Q: What does r2SCAN+U give for CoO in C2?
A: The calculated density is 6.33 g/cm3, the energy above the lowest-energy combination of other phases is 36 meV per atom and the DOS at E_F is 0.08 per eV per atom.
In experiments on CoO (rock salt, Fm-3m), the density is 6.44 g/cm³ (303 K, X-ray density).

Q: What does HSE06 give for CaTe4Y2 in R-3m?
A: The theoretical band-gap energy is 1.70 eV.

Q: What does PBE give for Pt2ReRu3 in P-62m?
A: The total magnetic moment per atom is 0.00 Bohr magnetons per atom.

Task: estimate the r2SCAN result for La3RuTl in Pm-3m.
Answer: total magnetic moment per atom 0.00 Bohr magnetons per atom